Calculated properties

compound & symmetry & method & result \\
\hline
Zr2NbGe2 & P4/mbm & r2SCAN+DMFT at 600 K with a fixed double counting & magnetic-ion character at the poorer band edge in DMFT, set to 0 if gapless or if a wide band determines the gap 0.00 % \\
Ta2NbCo9 & P-3m1 & r2SCAN & formation energy -0.1 eV per atom \\